Task: estimate the HSE06 result for Hf2Zr3TiN6 (P-62m).
Answer: electronic density of states near the Fermi level (within about 0.4 eV) 0.231 states/eV per atom

Task: estimate the MACE-MPA-0 (machine-learned potential) result for Ti₄CN₃ (P2/m, no. 10) (remark: without LO-TO splitting).
Answer: highest-frequency Γ mode without LO–TO splitting 699 cm⁻¹